AlNbO4 (aluminium niobate) (Cmmm, #65), on the lattice of TiNbO4 by MACE-MPA-0 (machine-learned potential) (remark: without LO-TO splitting) -> maximum zone-center phonon frequency (no LO-TO splitting) 690 cm-1
ordered Al0.25In0.75P (P-43m, #215), -2% uniaxial strain along [111] by PBEsol (remark: doubtful) -> mean high-frequency relative permittivity 10.24, polarization-averaged long-wavelength refractive index 3.200